Calculated properties

| Compound | Space group | Case | Functional | Result |
|---|---|---|---|---|
| Ta2MoN3(10-11) surface | P-62m | 9.7 Å thick layer | LDA | work function 4.34 eV |
| Ag2SnSSe2 | Cm | - | r²SCAN | calculated largest Eg near the Fermi energy 0.270 eV; calculated energy separation between the highest filled and lowest empty states 0.270 eV |
| PtNi6(11-20) surface | R-3m | 6.4 Å thick layer | GGA-PBEsol | total magnetic moment per atom 0.67 Bohr magnetons per atom |
| TaRuSi | Pnma | (010) surface, 5.8 Å film | GGA-PBEsol | mean density of states in a window of roughly ±0.2 eV centred on EF 0.934 states/eV per atom |